amorphous In-Ga-Zn oxide (In:Ga:Zn = 2:1:1), O atom (of a hydroxyl; neighbours Ga at 1.89 Å (which has 4 O), In at 2.22 Å (6 O); H at 0.966 Å; 0.97 Å from the defect) at interstitial H (charge +1; as a hydroxyl; nearest metals Ga at 2.5 Å, In at 2.7 Å, In at 3.0 Å, In at 3.3 Å and Zn at 3.5 Å) | HSE06 ΔSCF on r²SCAN geometries (remark: a learned potential made the glass; without the cell's charged background, about 0.2 eV higher per unit of positive charge) | ΔEB(O 1s) with respect to the pristine-film O average: 2.37 eV
low-density a-InGaZnO4 (ρ = 4.75 g/cm³), O atom (neighbours Zn at 1.92 Å (which has 4 O), In at 2.01 Å (5 O), In at 2.19 Å (2 O); 3.15 Å from the defect) at an O vacancy holding one H (charge -1; as H on metal; the missing O was bonded to 2 In and 1 Ga; nearest metals Ga at 1.9 Å, In at 2.0 Å, In at 3.1 Å, Zn at 3.1 Å and In at 3.8 Å) | HSE06 ΔSCF on r²SCAN geometries (remark: not checked against measurements; a learned potential made the glass; it may ionize in a larger cell; metals trap two of the electrons, and in HSE06 such forms are almost never as stable as charge +1; without the cell's charged background, about 0.2 eV higher per unit of positive charge) | ΔEB(O 1s) with respect to the pristine-film O average: -1.20 eV
amorphous ternary oxide containing indium and gallium in a mole ratio of 1 to 1, O atom (neighbours Ga at 1.82 Å (which has 4 O), Ga at 1.93 Å (5 O), In at 2.20 Å (5 O)), defect-free, melt-quenched sample 2 | LAK ΔSCF on r²SCAN geometries (remark: not checked against measurements; a learned potential made the glass) | ΔEB(O 1s) with respect to the pristine-film O average: -0.03 eV
a-Al2O3 (7.2 F/nm²), O atom (bonded to N, and to Al of the surface) of intact adsorbed N2O, at a coverage of 0.90/nm² | HSE06 ΔSCF on r²SCAN+rVV10 geometries (remark: not checked against measurements; one small patch, and a learned potential made the glass; the surface is metastable, as it has a lower form) | ΔEB(O 1s) relative to N-bonded O in N2O gas: 1.05 eV